Calculated properties

According to r2SCAN meta-GGA, Fe5Pt in Cmmm has a Fe 3d orbital occupancy per atom of 6.7, a Fe 3d-band center vs. E_F (occupied states) of -2.78 eV, a Pt 5d orbital occupancy per atom of 9.0 and a Pt 5d-band center vs. E_F (occupied states) of -4.48 eV. According to r2SCAN meta-GGA, Ti3MnFe4 in P4/mmm has a manganese site moment of 3.34 Bohr magnetons. At the r²SCAN+rVV10 shifted to the HSE06 gap level, Cs4AuH2Cl in P2/m shows a 589 nm refractive index along an indicatrix axis inclined at 7° to a of 1.89, a principal refractive index at 589 nm (axis nearly normal to the ab plane) of 1.91 and an index of refraction along b at a wavelength of 589 nm of 1.92. According to r2SCAN meta-GGA, La5Ag2Zn in I4/mcm has a V_zz(Ag) of -4.78 ×10²¹ V/m², an Ag quadrupolar asymmetry parameter η_Q of 0.18, a V_zz(Zn) of 4.33 ×10²¹ V/m², a Zn quadrupolar asymmetry parameter η_Q of 0.00, a magnitude of the Zn quadrupole coupling constant of 12.8 MHz and a highest NQR transition frequency for Zn of 3.83 MHz. At the r2SCAN meta-GGA level, BaNpTaO6 in P-31c shows a neptunium site moment of 1.81 Bohr magnetons and an oxygen site moment of -0.03 Bohr magnetons. At the r2SCAN meta-GGA level, Pb4Ga4GeS12 in P-42_1c shows a V_zz(Ge) of -0.71 ×10²¹ V/m², a Ge quadrupolar asymmetry parameter η_Q of 0.00, a magnitude of the Ge quadrupole coupling constant of 3.36 MHz and a highest NQR transition frequency for Ge of 0.560 MHz. At the r2SCAN meta-GGA level, Hf2Pd9Cu in P4/mmm shows a compression modulus of 182 GPa. According to r2SCAN meta-GGA, Nb2RhIr in P4/mmm has a ΔE_f of -0.53 eV/atom.